DFT results

CdMgSe$_{2}$ in #122 | RPBE (remark: doubtful: it includes the strain energy of another functional's geometry) | E$_{form}$ -0.90 eV/atom
Al$_{2}$NbRu in #119, Zr-on-Nb substitution, 20% Zr | WC | mean density of states in a window of roughly ±0.4 eV centred on E$_{F}$ 0.477 states/eV per atom